| formula | symmetry | case | method | remark | result |
|---|---|---|---|---|---|
| clean Cu(111) | - | surface Cu atom (bonded to 9 Cu, and to W of the adsorbate; 0.2 Å below the adsorbate-free surface's top heavy atom) beside intact adsorbed WCl5, adsorbed at an areal density of 1.14/nm² | r2SCAN on r2SCAN+rVV10 geometries | may be in another magnetic state | Bader charge on Cu in the ground state -0.14 e; final-state partial charge on Cu from Bader analysis, including the charge of the core hole 0.37 e |
| Rh | Fm-3m | cleavage through a sheet of Cu on Rh sites in the (111) plane, 4.0 Cu per nm² or 1 per 4 primitive cells of the plane, neutral cell, cut between atomic planes 2.19 Å apart, with Cu on the relaxed surface after cleaving | r²SCAN | r2SCAN probably overstates the clean faces' magnetism | partial charge on copper from Bader analysis 0.19 e; minimum Cu-Rh distance 2.685 angstrom; Cu height above the topmost host atom 0.04 angstrom |
| Mo3Al | Pm-3n | Cu diffusion by exchange with a vacancy, Mo-site substitutional–vacancy pair, vacancy also on the Mo site | r²SCAN | - | net atomic charge of Cu from Bader analysis, lowest-energy state -0.47 e; Cu magnetic moment in the lowest-energy configuration 0 Bohr magnetons; ground-state relaxation volume -5.5 Å³; shortest Cu–Al interatomic distance in the most stable configuration 2.60 angstrom; shortest Cu–Mo interatomic distance in the most stable configuration 2.65 angstrom |
| GaAs (gallium monoarsenide) | - | Si_As-Cu_Ga pair, charge -1, atom: Cu with 3 As at 2.35 Å and 1 Si at 2.40 Å, part of the defect | r²SCAN | - | ground-state Bader charge of Cu 0.09 e |
| RhAl (rhodium aluminide) | Pm-3m | Cu diffusion by exchange with a vacancy, Al-site substitutional–vacancy pair, vacancy also on the Al site | r²SCAN | - | Q_B(Cu, TS) from Bader charge analysis 0.17 e; magnetic moment of Cu at the transition state 0 Bohr magnetons; saddle-point relaxation volume -0.1 Å³; minimum Cu-Rh distance at the transition state 2.34 angstrom |